First-principles data

1. zinc manganese oxide (ZnMn3O4) [P-43m]: r²SCAN+U stabilization energy of the most stable spin configuration found, collinear or not, relative to the trial's own configuration 12.8 meV per magnetic atom, noncollinear stabilization energy with the crystal structure held fixed 15.6 meV per magnetic atom, angle between the nearest non-collinear spins 120 degrees, energy gain of noncollinear order over the lowest collinear state 12.8 meV per magnetic atom, noncoplanar stabilization energy relative to the most stable coplanar or collinear spin configuration 0.0 meV per magnetic atom, E_FM − E_min (minimum over collinear and non-collinear orders) 143 meV per magnetic atom
2. MnNbI4 [P-3m1]: r²SCAN+U+rVV10 stabilization energy of the most stable spin configuration found, collinear or not, relative to the trial's own configuration 3.8 meV per magnetic atom, noncollinear stabilization energy with the crystal structure held fixed 8.0 meV per magnetic atom, angle between the nearest non-collinear spins 120 degrees, energy gain of noncollinear order over the lowest collinear state 3.8 meV per magnetic atom, noncoplanar stabilization energy relative to the most stable coplanar or collinear spin configuration 0.0 meV per magnetic atom, E_FM − E_min (minimum over collinear and non-collinear orders) 74 meV per magnetic atom
3. manganese oxide (Mn5O8) [C2/m]: r²SCAN+U stabilization energy of the most stable spin configuration found, collinear or not, relative to the trial's own configuration 0.0 meV per magnetic atom, noncollinear stabilization energy with the crystal structure held fixed 0.0 meV per magnetic atom, energy gain of noncollinear order over the lowest collinear state 0.0 meV per magnetic atom, noncoplanar stabilization energy relative to the most stable coplanar or collinear spin configuration 0.0 meV per magnetic atom, E_FM − E_min (minimum over collinear and non-collinear orders) 1 meV per magnetic atom, magnetization allowing for noncollinear spins 0.00 T
4. Na3MnGaO3F2 [P3m1]: r²SCAN+U stabilization energy of the most stable spin configuration found, collinear or not, relative to the trial's own configuration 20.6 meV per magnetic atom, noncollinear stabilization energy with the crystal structure held fixed 28.7 meV per magnetic atom, angle between the nearest non-collinear spins 120 degrees, energy gain of noncollinear order over the lowest collinear state 20.6 meV per magnetic atom, noncoplanar stabilization energy relative to the most stable coplanar or collinear spin configuration 0.0 meV per magnetic atom, E_FM − E_min (minimum over collinear and non-collinear orders) 232 meV per magnetic atom
5. Sr3Cu2Fe2O5Se2 [I4/mmm]: DFT-r2SCAN stabilization energy of the most stable spin configuration found, collinear or not, relative to the trial's own configuration 0.0 meV per magnetic atom, noncollinear stabilization energy with the crystal structure held fixed 0.0 meV per magnetic atom, energy gain of noncollinear order over the lowest collinear state 0.0 meV per magnetic atom, noncoplanar stabilization energy relative to the most stable coplanar or collinear spin configuration 0.0 meV per magnetic atom, E_FM − E_min (minimum over collinear and non-collinear orders) 367 meV per magnetic atom, magnetization allowing for noncollinear spins 0.00 T
6. Zn3FeInO6 [R3m]: r²SCAN+U stabilization energy of the most stable spin configuration found, collinear or not, relative to the trial's own configuration 17.7 meV per magnetic atom, noncollinear stabilization energy with the crystal structure held fixed 20.1 meV per magnetic atom, angle between the nearest non-collinear spins 120 degrees, energy gain of noncollinear order over the lowest collinear state 17.7 meV per magnetic atom, noncoplanar stabilization energy relative to the most stable coplanar or collinear spin configuration 0.0 meV per magnetic atom, E_FM − E_min (minimum over collinear and non-collinear orders) 241 meV per magnetic atom
7. Sr3MnAsF5 [R3m]: DFT-r2SCAN stabilization energy of the most stable spin configuration found, collinear or not, relative to the trial's own configuration 20.7 meV per magnetic atom, noncollinear stabilization energy with the crystal structure held fixed 13.7 meV per magnetic atom, angle between the nearest non-collinear spins 120 degrees, energy gain of noncollinear order over the lowest collinear state 13.5 meV per magnetic atom, noncoplanar stabilization energy relative to the most stable coplanar or collinear spin configuration 0.0 meV per magnetic atom, E_FM − E_min (minimum over collinear and non-collinear orders) 175 meV per magnetic atom
8. sodium manganese indium sulfide (NaMnInS3) [Cmcm]: DFT-r2SCAN stabilization energy of the most stable spin configuration found, collinear or not, relative to the trial's own configuration 0.0 meV per magnetic atom, noncollinear stabilization energy with the crystal structure held fixed 0.0 meV per magnetic atom, energy gain of noncollinear order over the lowest collinear state 0.0 meV per magnetic atom, noncoplanar stabilization energy relative to the most stable coplanar or collinear spin configuration 0.0 meV per magnetic atom, E_FM − E_min (minimum over collinear and non-collinear orders) 108 meV per magnetic atom, magnetization allowing for noncollinear spins 0.00 T
9. Sr2Mn5As4F2 [P-4m2]: DFT-r2SCAN stabilization energy of the most stable spin configuration found, collinear or not, relative to the trial's own configuration 3.9 meV per magnetic atom, noncollinear stabilization energy with the crystal structure held fixed 3.5 meV per magnetic atom, angle between the nearest non-collinear spins 171 degrees, energy gain of noncollinear order over the lowest collinear state 3.9 meV per magnetic atom, noncoplanar stabilization energy relative to the most stable coplanar or collinear spin configuration 0.0 meV per magnetic atom, E_FM − E_min (minimum over collinear and non-collinear orders) 435 meV per magnetic atom
10. cadmium manganese sulfide (CdMn3S4) [P-43m]: DFT-r2SCAN stabilization energy of the most stable spin configuration found, collinear or not, relative to the trial's own configuration 14.1 meV per magnetic atom, noncollinear stabilization energy with the crystal structure held fixed 15.0 meV per magnetic atom, angle between the nearest non-collinear spins 126 degrees, energy gain of noncollinear order over the lowest collinear state 14.1 meV per magnetic atom, noncoplanar stabilization energy relative to the most stable coplanar or collinear spin configuration 0.7 meV per magnetic atom, E_FM − E_min (minimum over collinear and non-collinear orders) 144 meV per magnetic atom
11. CdI2-type MnI2: r²SCAN+U+rVV10 stabilization energy of the most stable spin configuration found, collinear or not, relative to the trial's own configuration 0.0 meV per magnetic atom, noncollinear stabilization energy with the crystal structure held fixed 0.0 meV per magnetic atom, energy gain of noncollinear order over the lowest collinear state 0.0 meV per magnetic atom, noncoplanar stabilization energy relative to the most stable coplanar or collinear spin configuration 0.0 meV per magnetic atom, E_FM − E_min (minimum over collinear and non-collinear orders) 1 meV per magnetic atom, magnetization allowing for noncollinear spins 0.00 T